DFT results

Q: What does DFT-r2SCAN give for neutral interstitial N (N(i)) in Ba7 Bi3 O2 [I4/mmm, tetragonal] (24-atom cell, from the pure elements)?
A: The formation energy is -0.08 eV.

Task: estimate the DFT-PBEsol result for a neutral Li interstitial in ZrGeSiN4 [I212121] (28-atom cell, from the pure elements).
Answer: formation energy 1.77 eV

Q: What does DFT-HSE06 give for a neutral O monovacancy (VO) (site 3 of 4) in O8 Pb2 Te1 U1 [P21/c, monoclinic] (24-atom cell, from the pure elements) (remark: doubtful: it includes the strain energy of another functional's geometry)?
A: The formation energy is 3.45 eV.

Q: What does DFT-r2SCAN give for a neutral S vacancy (next to 1 Mo and 2 Sn) in a sheet of SnWMoS6 (27-atom cell, from the pure elements)?
A: The formation energy is 1.15 eV.

Q: What does vdW-DF3-opt1 give for a neutral Ga monovacancy (VGa) in Ga1 Ge1 Se1 [R-3m, rhombohedral] (24-atom cell, from the pure elements) (remark: doubtful: it includes the strain energy of another functional's geometry)?
A: The formation energy is 2.49 eV.

Task: estimate the DFT-r2SCAN result for neutral interstitial N (N(i)) in Ca1 S2 Sc1 [R-3m, rhombohedral] (28-atom cell, from the pure elements).
Answer: formation energy 0.80 eV

Task: estimate the MACE-MPA-0 (machine-learned potential) result for neutral Ga on the Sb site (GaSb) (site 3 of 3) in Al1 Ga5 P3 Sb3 [Pmm2, orthorhombic] (24-atom cell, from the pure elements).
Answer: formation energy 0.61 eV

Task: estimate the MACE-MPA-0 (machine-learned potential) result for a neutral Sn monovacancy (VSn) (14-fold site) in Nb4 Sn3 [I4/mmm, tetragonal] (35-atom cell, Nb-rich).
Answer: formation energy 1.52 eV

Task: estimate the DFT-HSE06 result for a neutral Y monovacancy (VY) (16-fold site) in Pt1 Rh2 Y1 [C2/m, monoclinic] (36-atom cell, from the pure elements) (remark: doubtful: it includes the strain energy of another functional's geometry).
Answer: formation energy 4.87 eV

Q: What does DFT-PBEsol give for a neutral F interstitial in Na2SnF6 [P42/mnm] (36-atom cell, from the pure elements)?
A: The formation energy is 0.84 eV.

Q: What does SevenNet-l3i5 (machine-learned potential) give for a neutral In vacancy (next to 3 In and 6 Ni) in RhNi5In3Sn3 [Pmm2] (24-atom cell, from the pure elements)?
A: The formation energy is 1.53 eV.

Task: estimate the DFT-HSE06 result for a neutral Si-on-Sn antisite (site 2 of 3) in Sn3Ge2Si3 [Pmm2] (32-atom cell, from the pure elements) (remark: doubtful: it includes the strain energy of another functional's geometry).
Answer: formation energy -0.04 eV

Task: estimate the SevenNet-l3i5 (machine-learned potential) result for a neutral Si monovacancy (VSi) in Al3 Mg3 Rh1 Si2 [P31m, trigonal] (54-atom cell, from the pure elements).
Answer: formation energy 0.75 eV

Task: estimate the r2SCAN+D3(BJ) result for neutral S on the Se site (SSe) (site 1 of 4) in Nb1 S2 Se2 W1 [Cm, monoclinic] (24-atom cell, from the pure elements).
Answer: formation energy -0.47 eV

Q: What does DFT-PBEsol give for a neutral Al monovacancy (VAl) in Ag3 Al1 Au4 [P4/mmm, tetragonal] (32-atom cell, from the pure elements)?
A: The formation energy is 0.66 eV.

Task: estimate the DFT-r2SCAN result for a neutral Se monovacancy (VSe) (site 1 of 2) in As2 Sc6 Se3 Si1 [C2/m, monoclinic] (36-atom cell, from the pure elements).
Answer: formation energy 4.44 eV